Calculations on CsBrF6 (space group R-3) with HSE yield a computed band gap of 5.3 eV.
With HSE, we obtain for YbBrF (space group #129) a computed band gap of 3.1 eV.
Calculations on Hg₂S (space group #62) with HSE yield a computed band gap of 1.2 eV.
With r²SCAN, we obtain for MoFeB₃ (space group #63) a computed band gap of 0.0 eV.
Calculations on perovskite RbPdF₃ with HSE yield a computed band gap of 3.6 eV.
Calculations on rock-salt LiBr (space group Fm-3m) with DD-r2SCANH with spin-orbit coupling yield a computed band gap of 7.7 eV. Measurements on it find a band gap of 7.6 eV (NaCl structure).
With r2SCAN+U+rVV10, we obtain for CsCrIBr₂ (space group #123) a computed band gap of 0.0 eV.
Calculations on Zn₂Ru₅Se₁₀S₂ (space group #29) with r²SCAN yield a computed band gap of 0.6 eV.
Calculations on CsScO2 (space group P63/mmc) with r²SCAN yield a computed band gap of 2.9 eV.
With HSE, we obtain for KPdF₃ (space group #140) a computed band gap of 3.7 eV.
With HSE, we obtain for defect chalcopyrite ZnGa₂S₄ a computed band gap of 3.5 eV.
With r²SCAN, we obtain for NiIr₄ (space group #139) a computed band gap of 0.0 eV.
With DD-r2SCANH, we obtain for Li2BeF4 (space group P-3m1) a computed band gap of 15.3 eV.
Calculations on LiSrP (space group #187) with HSE yield a computed band gap of 1.4 eV.
With rev-vdW-DF2, we obtain for RbTl₄Br₅ (space group #71) a computed band gap of 2.4 eV.
With an optimally tuned hybrid, we obtain for Sc₂(SO₄)₃ (space group #167) a computed band gap of 9.0 eV.
With HSE, we obtain for TaI₃Br₂ (space group #2) a computed band gap of 2.0 eV.
Calculations on Sr₂ZnF₆ (space group #64) with r²SCAN yield a computed band gap of 5.5 eV.
Calculations on LuY₂O₄Br (space group #63) with GGA-PBEsol yield a computed band gap of 4.3 eV.
Calculations on Na3Mg4Zn6 (space group P6/mmm) with r²SCAN yield a computed band gap of 0.0 eV.
With GW (G0W0@r2SCAN), we obtain for cubic K₂LiAlF₆ (start: r²SCAN) a computed band gap of 13.0 eV.
Calculations on CdSO₄ (space group #121) with r²SCAN yield a computed band gap of 3.6 eV.
Calculations on LuScFe₃Co (space group #198) with r²SCAN yield a computed band gap of 0.0 eV.
With HSE, we obtain for GeAs₂Te₄ (space group #160) a computed band gap of 0.0 eV.